Computed values

- Hf5Si3(10-10) (P63/mcm)/GaN(11-20) (P63mc) contact: r2SCAN+rVV10 with HSE06 band edges (remark: this method failed a lab check: a barrier's change between two metals on one substrate) ΦBn 1.02 eV, ΦBp 2.18 eV
- Fm-3m Au(100) on I4/mmm Ca4P2O(001): r2SCAN+rVV10 with HSE06 band edges (remark: this method failed a lab check: a barrier's change between two metals on one substrate) ΦBn 0.844 eV, ΦBp 1.19 eV
- ML MoSe2/TiN(110): r2SCAN+rVV10 with HSE06 band edges (remark: this method failed a lab check: a barrier's change between two contacts, against spectra) ΦBn 0.441 eV, ΦBp 1.36 eV
- ML SnS2/VSe2: r2SCAN+rVV10 with HSE06 band edges (remark: this method failed a lab check: a barrier's change between two contacts, against spectra) ΦBn 0.345 eV, ΦBp 2.12 eV
- monolayer PtSe2 on Rh(110): r2SCAN+rVV10 with HSE06 band edges (remark: this method failed a lab check: a barrier's change between two contacts, against spectra) ΦBn 1.04 eV, ΦBp 0.702 eV
- Sb(0001) on a TiO2(101) (anatase structure) substrate: r2SCAN+rVV10 with HSE06 band edges ΦBn 0.375 eV
- Sr(10-11) (P63/mmc)/Ba2CaWO6(001) (I4/m) contact: r2SCAN+rVV10 with HSE06 band edges (remark: this method failed a lab check: a barrier's change between two metals on one substrate) ΦBn 0.0445 eV, ΦBp 4.20 eV
- Rh(111) on an Al2O3(11−20) (corundum structure) substrate: r2SCAN+rVV10 with HSE06 band edges ΦBn 4.01 eV
- InP(110) covered by ZrN: r2SCAN with HSE06 band edges (remark: this method failed a lab check: a barrier's change between two contacts on one III–V crystal; this method failed a lab check: a barrier's change between two nitrides or other such compounds on Si or Ge) ΦBn 0.270 eV, ΦBp 1.07 eV
- Ti2AlN(0001) (P63/mmc)/RbCaF3(110) (Pm-3m) contact: r2SCAN+rVV10 with HSE06 band edges (remark: this method failed a lab check: a barrier's change between two metals on one substrate) ΦBn 1.64 eV, ΦBp 7.08 eV
- Si(110) covered by C49-TiSi2, with Pd segregated at the interface: r2SCAN with HSE06 band edges (remark: this method failed a lab check: a barrier's change on adding atoms) ΦBn 0.500 eV, ΦBp 0.619 eV
- ML MoSe2/Ti(10-10): r2SCAN+rVV10 with HSE06 band edges (remark: the sheet didn't stay whole; this method failed a lab check: a barrier's change between two contacts, against spectra) ΦBn 0.920 eV, ΦBp 0.885 eV
- Pt(100) (Fm-3m)/Cu2CdGeSe4(001) (I-42m) contact: r2SCAN+rVV10 with HSE06 band edges (remark: this method failed a lab check: a barrier's change between two metals on one substrate) ΦBn 0.0361 eV, ΦBp 0.792 eV
- YSi2(103) (I41/amd)/AgGaSe2(101) (I-42d) contact: r2SCAN+rVV10 with HSE06 band edges (remark: this method failed a lab check: a barrier's change between two metals on one substrate) ΦBn 0.451 eV, ΦBp 0.938 eV
- AlP(110) covered by Ta: r2SCAN with HSE06 band edges (remark: this method failed a lab check: a barrier's change between two contacts on one III–V crystal; this method failed a lab check: a barrier's change between two nitrides or other such compounds on Si or Ge) ΦBn 0.495 eV, ΦBp 1.76 eV
- P42/mnm IrO2(110) on P4/nmm SmSF(001): r2SCAN+rVV10 with HSE06 band edges (remark: this method failed a lab check: a barrier's change between two metals on one substrate; 4f levels left out) ΦBn 0.865 eV, ΦBp 1.17 eV
- Pnnm PtGe2(110) on F-43m BeS(110): r2SCAN+rVV10 with HSE06 band edges (remark: this method failed a lab check: a barrier's change between two metals on one substrate) ΦBn 1.82 eV, ΦBp 2.26 eV
- Al(110) (Fm-3m)/Y2Ti2O7(110) (Fd-3m) contact: r2SCAN+rVV10 with HSE06 band edges (remark: this method failed a lab check: a barrier's change between two metals on one substrate) ΦBn 0.504 eV, ΦBp 4.00 eV
- I41md TaP(101) on F-43m BeTe(100), fit 2: r2SCAN+rVV10 with HSE06 band edges (remark: this method failed a lab check: a barrier's change between two metals on one substrate) ΦBn 1.58 eV, ΦBp 0.802 eV
- Fm-3m ScS(100) on Fm-3m CaF2(110): r2SCAN+rVV10 with HSE06 band edges (remark: this method failed a lab check: a barrier's change between two metals on one substrate) ΦBn 1.78 eV, ΦBp 7.71 eV
- Zr2InN(0001) (P63/mmc)/Al2O3(0001) (R-3c) contact: r2SCAN+rVV10 with HSE06 band edges (remark: this method failed a lab check: a barrier's change between two metals on one substrate) ΦBn 3.85 eV, ΦBp 4.34 eV
- TiSe2(0001) (P-3m1)/ZnO2H2(010) (P212121) contact: r2SCAN+rVV10 with HSE06 band edges (remark: this method failed a lab check: a barrier's change between two metals on one substrate) ΦBn 3.01 eV, ΦBp 1.91 eV
- TmTl(111) (Pm-3m)/ThCu2P2(0001) (P-3m1) contact: r2SCAN+rVV10 with HSE06 band edges (remark: this method failed a lab check: a barrier's change between two metals on one substrate; 4f levels left out) ΦBn -0.199 eV, ΦBp 0.548 eV
- ML TiS3/Re(10-10): r2SCAN+rVV10 with HSE06 band edges (remark: the sheet didn't stay whole; this method failed a lab check: a barrier's change between two contacts, against spectra) ΦBn 0.00949 eV, ΦBp 1.11 eV
- Pm-3m ScRh3(100) on F-43m CdSe(100): r2SCAN+rVV10 with HSE06 band edges (remark: this method failed a lab check: a barrier's change between two metals on one substrate) ΦBn 0.395 eV, ΦBp 0.996 eV
- monolayer antimonene on Sn(101): r2SCAN+rVV10 with HSE06 band edges (remark: this method failed a lab check: a barrier's change between two contacts, against spectra) ΦBn 0.728 eV, ΦBp 0.741 eV
- CuAl2(110) (I4/mcm)/SiC(110) (F-43m) contact: r2SCAN+rVV10 with HSE06 band edges (remark: this method failed a lab check: a barrier's change between two metals on one substrate) ΦBn 0.516 eV, ΦBp 1.71 eV
- Sb(0001) on an YAlO3(001) (orthorhombic perovskite type) substrate: r2SCAN+rVV10 with HSE06 band edges ΦBn 3.93 eV
- Ir3Si(101) (I4/mcm)/YScO3(110) (Pnma) contact: r2SCAN+rVV10 with HSE06 band edges (remark: this method failed a lab check: a barrier's change between two metals on one substrate) ΦBn 3.21 eV, ΦBp 3.09 eV
- AlSb(001) covered by NbC: r2SCAN with HSE06 band edges (remark: this method failed a lab check: a barrier's change between two contacts on one III–V crystal; this method failed a lab check: a barrier's change between two nitrides or other such compounds on Si or Ge) ΦBn 0.808 eV, ΦBp 0.763 eV
- Pt(111) on a TeO2(101) (paratellurite type) substrate: r2SCAN+rVV10 with HSE06 band edges ΦBn 2.14 eV
- Zr(0001) (P63/mmc)/NaRhO2(0001) (R-3m) contact: r2SCAN+rVV10 with HSE06 band edges (remark: this method failed a lab check: a barrier's change between two metals on one substrate) ΦBn 2.08 eV, ΦBp 1.17 eV